When GaAlIn2S4 (space group Cm) (-0.5% (010) biaxial strain) is calculated with DFT-r2SCAN, the volume is 23.8 Å³/atom.

When Ta2Pb (space group I4/mmm) is calculated with MACE-MPA-0 (machine-learned potential), the volume is 19.5 Å³/atom.